Computed values

Formula & Method & Remark & Energy of Zn in the substitutional position above its ground-state configuration there [eV] & Energy of the Zn_Cu–V_Cu pair relative to the most stable Zn state there [eV] & Interstitial or interstitialcy Zn defect energy, with the most stable Zn state there as zero [eV] \\
\hline
diffusion of Zn along the fcc Cu Σ5 (210)[001] symmetric tilt GB & RPBE & the same calculation in r2SCAN missed its lab check & 0.00 & 0.25 & 0.28 \\